Q: What does rev-vdW-DF2//r²SCAN+rVV10 give for the reaction Al(CH3)3(g) → Al(CH3)2* + CH3* (dissociative adsorption; Al(CH3)2 goes to the N atom and CH3 to the In atom) at two top atoms that face each other across a trough (bare In and bare N) on clean InN(10-10) surface (surface cell area 1.61 nm²) (remark: r2SCAN+rVV10 missed its lab check on barriers)?
A: The activation barrier (from the adsorbed state) is -0.02 eV, the transition-state energy (relative to the separated reactants) is -2.16 eV, the reverse barrier is 0.03 eV and the overall barrier (largest rise from any state to a later one) is 0.00 eV.

Q: What does r²SCAN give for the (B(Si) + C(Si)) complex in 3C-silicon carbide (3C polytype, charge +1, Cs symmetry, local vibrational mode: the 5th highest of 6, mostly of atoms other than the defect's C and B, in a phonon gap) (remark: its lab check passed, but had no case like this; the structure may be metastable in r2SCAN)?
A: The isotope shift of the harmonic wavenumber (¹⁰B in place of ¹¹B at the defect's B) is 2.5 cm-1 and the isotope shift of the harmonic wavenumber (¹³C in place of ¹²C at a C 1.64 Å from the defect's B) is -11.0 cm-1.